DFT results

amorphous InGaZnO4 of low density (5.53 g/cm³), In atom (neighbours O at 2.10, 2.10, 2.19, 2.21, 2.22 and 2.35 Å; nearest metal In at 3.23 Å; 4.65 Å from the defect) at an O vacancy with one H 2.4 Å away (charge 0; as H on metal; the missing O was bonded to 2 In and 1 Zn; the metals nearest to the vacant site are In at 1.9 Å, In at 2.3 Å, Zn at 2.4 Å, In at 3.2 Å and Zn at 3.3 Å)
functional: r2SCAN
remark: a learned potential made the glass; this form is never the stable one in HSE06
integrated s spin density within the atom's PAW sphere: 0.003 electrons
atomic p spin population (PAW sphere): 0.000 electrons
d spin density integrated over the atom's PAW sphere: 0.001 electrons